PBE+D3 run on MgZnCd₃O₅ [Cm] (remark: doubtful: the gap is so narrow that the bands may be inverted) finished: mean electron mass = 0.08 m_e
GGA-PBE run on WMoO6 [Pm], sheet, 2 layers finished: mean electron mass = 0.55 m_e